DFT results

Task: estimate the LDA result for Na₂AgAuSe₂ (P6̄m2, no. 187) (constrained to the Na₂AgAuTe₂ lattice).
Answer: density of states within about 0.2 eV of the Fermi energy 0.051 states/eV per atom

Q: What does LDA give for Mg₂Co₂Ga₃ (C2/m, no. 12) (+2% biaxial strain parallel to (001))?
A: The density of states within about 0.2 eV of the Fermi energy is 0.598 states/eV per atom.

Task: estimate the r²SCAN+rVV10 result for Ta₂W₂Co (I4/mmm, no. 139) (remark: not the ground state).
Answer: density of states within about 0.2 eV of the Fermi energy 0.471 states/eV per atom, spin polarisation of the electronic states near the Fermi level 45.25 % and max. atomic spin moment ms 1.677 Bohr magnetons

Task: estimate the r2SCAN result for W₂MoCo₃ (Pmm2, no. 25) (+1.2% biaxial strain parallel to (010)).
Answer: density of states within about 0.2 eV of the Fermi energy 1.111 states/eV per atom, strain energy per atom 2.678 meV atom⁻¹ and mean biaxial stress (tension positive) 2.791 GPa

Q: What does HISS give for MnFeNi₄Ga₂ (P4/mmm, no. 123)?
A: The density of states within about 0.2 eV of the Fermi energy is 0.178 states/eV per atom, the spin polarisation of the electronic states near the Fermi level is 34.54 % and the max. atomic spin moment ms is 4.042 Bohr magnetons.

Q: What does r2SCAN give for Mo₂FeB₂ (P4/mbm, no. 127)?
A: The density of states within about 0.2 eV of the Fermi energy is 0.471 states/eV per atom, the spin polarisation of the electronic states near the Fermi level is 7.31 % and the max. atomic spin moment ms is 2.227 Bohr magnetons.

Task: estimate the PBEsol result for PdCu₂F₅ (C2/m, no. 12) (remark: doubtful: the average over energy may be far from the value at the Fermi level itself, and can even change the other way).
Answer: density of states within about 0.2 eV of the Fermi energy 0.445 states/eV per atom

Task: estimate the r²SCAN-L result for CoNi₃Ge₂ (P4mm, no. 99).
Answer: density of states within about 0.2 eV of the Fermi energy 0.700 states/eV per atom